Calculated properties

compound, space group, method, result
Mg6BiSb3, "Cm, no. 8", GGA-PBEsol, mean interatomic distance between antimony and its 7 nearest neighbouring atoms 2.958 Å; mean interatomic distance between bismuth and its 7 nearest neighbouring atoms 2.997 Å
CsRb2I3, "P-3m1, no. 164", GGA-PBE, formation enthalpy -1.60 eV atom⁻¹